Within DFT-r2SCAN, ZrZn2Ge2 (Cmcm, orthorhombic) is found to have a plasma energy of 3.7 eV, a root mean square Fermi speed of 0.54 ×10⁶ m/s, a states of both spins at Fermi level of 0.30 per eV per atom, an electron phonon coupling lambda of 0.42, a transport electron phonon coupling of 0.42 and a phonon energy below which half of the transport coupling lies of 18 meV.